DFT results

r²SCAN+U predicts that LiCrB2O5(OH) (Cc, No. 9) has a largest atomic moment of 1.73 μB, a magnetisation of 0.28 T and a lead of parallel spins over the best other order of 4 meV per magnetic atom.

r²SCAN+U gives Mn2IrO6 (P-42_1m, No. 113) a net moment of 0.00 μB per atom.

r²SCAN+rVV10 predicts that the (210) surface of CsRbKAuPb3Sn (P2_1/m, No. 11) has a surface energy of 0.31 J/m².

r²SCAN predicts that PdZrO3 (P2_1, No. 4) has an energy of formation of -2.40 eV per atom.

r²SCAN+U+rVV10 gives Fe3O3(PO4)·3H2O (P1) a shear modulus of 25 GPa and a Young's modulus of 65 GPa.

r²SCAN gives V6Mo13N20 (P-31m) (remark: the magnetic order is undecided) a net moment of 0.04 μB per atom.

r²SCAN predicts that Sr3Y2Si3 (Fmm2) has an energy of formation of -0.51 eV per atom.

r²SCAN gives NiPt (I4_1/amd, No. 141) a bulk modulus of 233 GPa.

As measured, SrF2 (Fm-3m) has a cohesive energy of 367.1 kcal/mol. diffusion Monte Carlo on cohesion (with LDA's fixed nodes) predicts that cubic SrF2 (Fm-3m, No. 225) has a cohesive energy by diffusion Monte Carlo of 5.44 eV per atom.

r²SCAN predicts that YFe2AlC (Cmcm, No. 63) has a bulk modulus of 122 GPa.

r²SCAN+U predicts that Ga3MoO6 (R-3, No. 148) has a largest atomic moment of 1.67 μB, a magnetisation of 0.00 T and a lead of parallel spins over the best other order of -422 meV per magnetic atom.

r²SCAN gives FePd2Au (P4/mmm, No. 123) a shear modulus of 47 GPa and a Young's modulus of 128 GPa.

r²SCAN predicts that LaAlZrO5 (P-1, No. 2) has an energy of formation of -3.60 eV per atom.

r²SCAN predicts that CaYPt2 (Cmcm, No. 63) has a shear modulus of 31 GPa and a Young's modulus of 83 GPa.

r²SCAN gives Sr3Nb2CS4 (P2/m, No. 10) a net moment of 0.00 μB per atom.

r²SCAN+rVV10 predicts that MgTeO3 (P-31c, No. 163) has a volume of 14.6 Å³ per atom.

the RPA on the spins' coupling (on r²SCAN+U's orbitals) gives CuFeO3 (R-3, No. 148) a lead of parallel spins by the RPA of -263 meV per magnetic atom.

r²SCAN gives Ti5VCrBi (Pmm2, No. 25) a volume of 17.3 Å³ per atom.

HSE predicts that Cs2BiCu3F11 (Cm, No. 8) has a computed band gap of 4.36 eV.

r²SCAN gives the (211) surface of Fe4CoRh3 (Im-3m, No. 229) a surface energy of 2.38 J/m².

r²SCAN predicts that Ba2SmMgN3 (C2/m) has an energy of formation of -0.95 eV per atom.

r²SCAN gives CaAlSn5 (Cmc2_1, No. 36) a net moment of 0.00 μB per atom.

r²SCAN+U predicts that the (100) surface of SrGdMnFeO6 (P2_1, No. 4) has a surface energy of 1.41 J/m².

HSE06+D3 gives RuNbO5 (P-1) a computed band gap of 1.82 eV.

GGA-PBEsol gives Ba3NiPd5 (Imm2, No. 44) a density of 9.25 g/cm³ and a states at Fermi level of 0.19 per eV per atom.

In experiments on AlF3 (R-3c), the band gap is 11.0 eV (approximate value). DD-r²SCANH gives AlF3 (R3m) a computed band gap of 13.19 eV.

r²SCAN+rVV10 predicts that Fe3TaSe5 (Pmm2, No. 25) has a density of 7.47 g/cm³, an energy above competing phases of 88 meV/atom, a cohesive energy of 4.55 eV/atom and a states at Fermi level of 0.35 per eV per atom.

LDA against the same mixture relaxed again predicts that Hf2MnIn (P4/mmm, No. 123) (compare: mixture) has an energy in LDA above the mixture of its competing phases of 20 meV per atom.

r²SCAN gives Zn2WO5 (C2/c, No. 15) an energy of formation of -1.95 eV per atom.

r²SCAN+U+rVV10 predicts that Rb7Mn2I11 (Pc, No. 7) has an energy of formation of -1.43 eV per atom.

r²SCAN+rVV10 predicts that TiSeF8 (P2_12_12_1, No. 19) has a net moment of 0.00 μB per atom.

r²SCAN gives CsFeMoO5 (Pnma, No. 62) (element: O) a mean screening shift of O 1s of 1.38 eV.